Simulation summary

Calculations on a neutral vacancy on the Rh sublattice (site 3 of 3) in La2Rh4AlGe3 (P-4m2) (30-atom cell) with optB86b-vdW yield a density of states within about 0.4 eV of the Fermi energy of 0.623 states/eV per atom.
Calculations on a neutral Rh-on-Al antisite defect in Ti2RhPtCu2Al2 (P-4m2) (32-atom cell) with DFT (PBEsol) yield a density of states within about 0.4 eV of the Fermi energy of 0.630 states/eV per atom.